Calculated properties

- Rb3BS3 in P2_1/c: r2SCAN+rVV10 magnetic moment 0.00 μB per atom
- AlB2-type UB2: GGA-PBE magnetic moment 0.00 μB per atom
- Hf4NaP5 in R-3m: r²SCAN magnetic moment 0.00 μB per atom
- cubic Laves phase Pd2Sr: r²SCAN magnetic moment 0.00 μB per atom
- Pt2AcGe in Cmcm: r²SCAN magnetic moment 0.00 μB per atom
- Ba2NbMo3P4 in P42/mcm: GGA-PBE magnetic moment 0.00 μB per atom
- PbCaCl6 in R-3: r2SCAN+rVV10 magnetic moment 0.00 μB per atom
- AlRh2Mg2 in P4/mmm: r²SCAN magnetic moment 0.00 μB per atom